DFT results

Zr2Zn2Sn [Cmmm] was studied in r2SCAN, where its real part of the dielectric constant at a wavelength of 633 nm equals 0.73 and its imaginary relative permittivity (2nk) at 633 nm equals 22.

Within r2SCAN, Sn4Ag3ScSr2 [P-4m2, #115] is found to have a real part of the dielectric constant at a wavelength of 633 nm of -1.6 and an imaginary relative permittivity (2nk) at 633 nm of 16.

Within r2SCAN, GaRh5Nb2 [Pbam, #55] is found to have a real part of the dielectric constant at a wavelength of 633 nm of 21 and an imaginary relative permittivity (2nk) at 633 nm of 38.

Within r2SCAN, GaTb [Cmcm, #63] is found to have a real part of the dielectric constant at a wavelength of 633 nm of 2.5 and an imaginary relative permittivity (2nk) at 633 nm of 15.

Within r2SCAN, Y6CP2Te3 [C2/m] is found to have a real part of the dielectric constant at a wavelength of 633 nm of 11 and an imaginary relative permittivity (2nk) at 633 nm of 5.6.

InZnIr [Pmmm, #47] was studied in r2SCAN, where its real part of the dielectric constant at a wavelength of 633 nm equals -3.6 and its imaginary relative permittivity (2nk) at 633 nm equals 4.8.

Within r2SCAN, GaIn4Sr5 [P4/mmm, #123] is found to have a real part of the dielectric constant at a wavelength of 633 nm of -9.1 and an imaginary relative permittivity (2nk) at 633 nm of 9.3.

RuMg3Y [P21/m, #11] was studied in r2SCAN, where its real part of the dielectric constant at a wavelength of 633 nm equals -5.6 and its imaginary relative permittivity (2nk) at 633 nm equals 16.

Co2Y3Si7 [Amm2, #38] was studied in r2SCAN, where its real part of the dielectric constant at a wavelength of 633 nm equals 7.7 and its imaginary relative permittivity (2nk) at 633 nm equals 23.

BiPd6Ca12 [Im-3, #204] was studied in r2SCAN, where its real part of the dielectric constant at a wavelength of 633 nm equals -0.43 and its imaginary relative permittivity (2nk) at 633 nm equals 9.5.

AuNi4Ta [F-43m, #216] was studied in r2SCAN, where its real part of the dielectric constant at a wavelength of 633 nm equals -8.9 and its imaginary relative permittivity (2nk) at 633 nm equals 22.

Within r2SCAN, In2AgCa3 [Cmmm, #65] is found to have a real part of the dielectric constant at a wavelength of 633 nm of -6.0 and an imaginary relative permittivity (2nk) at 633 nm of 8.7.

Within r2SCAN, Bi2AuPd2 [C2/m, #12] is found to have a real part of the dielectric constant at a wavelength of 633 nm of -6.4 and an imaginary relative permittivity (2nk) at 633 nm of 25.

GaRu2La2 [C2/c, #15] was studied in r2SCAN, where its real part of the dielectric constant at a wavelength of 633 nm equals 5.8 and its imaginary relative permittivity (2nk) at 633 nm equals 28.

Within r2SCAN, Co2Fe [I4/mmm, #139] is found to have a real part of the dielectric constant at a wavelength of 633 nm of -6.3 and an imaginary relative permittivity (2nk) at 633 nm of 25.

Cu3Ni [Imm2, #44] was studied in r2SCAN, where its real part of the dielectric constant at a wavelength of 633 nm equals -11 and its imaginary relative permittivity (2nk) at 633 nm equals 19.

CaZnGa [C2/m] was studied in r2SCAN, where its real part of the dielectric constant at a wavelength of 633 nm equals -0.51 and its imaginary relative permittivity (2nk) at 633 nm equals 25.

Within r2SCAN, PdNi2Ge2 [Immm, #71] is found to have a real part of the dielectric constant at a wavelength of 633 nm of -2.4 and an imaginary relative permittivity (2nk) at 633 nm of 17.

Within r2SCAN, MgSr2 [I4/mmm, #139] is found to have a real part of the dielectric constant at a wavelength of 633 nm of -7.0 and an imaginary relative permittivity (2nk) at 633 nm of 6.0.

Within r2SCAN, Zn2PdCa2P3 [P63/mmc, #194] is found to have a real part of the dielectric constant at a wavelength of 633 nm of 11 and an imaginary relative permittivity (2nk) at 633 nm of 5.1.

SnGa8Zn2 [Cmmm, #65] was studied in r2SCAN, where its real part of the dielectric constant at a wavelength of 633 nm equals -29 and its imaginary relative permittivity (2nk) at 633 nm equals 29.

Pt7Hf [I4/mmm, #139] was studied in r2SCAN, where its real part of the dielectric constant at a wavelength of 633 nm equals -7.7 and its imaginary relative permittivity (2nk) at 633 nm equals 30.

Al2ZnAg [P4mm, #99] was studied in r2SCAN, where its real part of the dielectric constant at a wavelength of 633 nm equals -23 and its imaginary relative permittivity (2nk) at 633 nm equals 30.

Within r2SCAN, SnY2LaN [P4/mmm, #123] is found to have a real part of the dielectric constant at a wavelength of 633 nm of 3.0 and an imaginary relative permittivity (2nk) at 633 nm of 6.7.

Within r2SCAN, Ir3Co [I4/mmm, #139] is found to have a real part of the dielectric constant at a wavelength of 633 nm of -12 and an imaginary relative permittivity (2nk) at 633 nm of 47.

Bi3Ba7O2 [I4/mmm, #139] was studied in r2SCAN+rVV10, where its real part of the dielectric constant at a wavelength of 633 nm equals 10 and its imaginary relative permittivity (2nk) at 633 nm equals 4.6.

Within r2SCAN, CuPd3SrB [P6/mmm, #191] is found to have a real part of the dielectric constant at a wavelength of 633 nm of -2.7 and an imaginary relative permittivity (2nk) at 633 nm of 24.

Within r2SCAN+rVV10, Ta2Se [P4/nmm, #129] is found to have a real part of the dielectric constant at a wavelength of 633 nm of -2.2 and an imaginary relative permittivity (2nk) at 633 nm of 16.

Ag3Au2In [C2/c] was studied in r2SCAN, where its real part of the dielectric constant at a wavelength of 633 nm equals -12 and its imaginary relative permittivity (2nk) at 633 nm equals 9.1.

Within r2SCAN+rVV10, YSnBi [Cmcm] is found to have a real part of the dielectric constant at a wavelength of 633 nm of -2.0 and an imaginary relative permittivity (2nk) at 633 nm of 17.

Within r2SCAN, Nb6MoRu [Pm-3] is found to have a real part of the dielectric constant at a wavelength of 633 nm of -4.7 and an imaginary relative permittivity (2nk) at 633 nm of 41.

Within r2SCAN, Au8Mg2Y [C2/m, #12] is found to have a real part of the dielectric constant at a wavelength of 633 nm of -15 and an imaginary relative permittivity (2nk) at 633 nm of 20.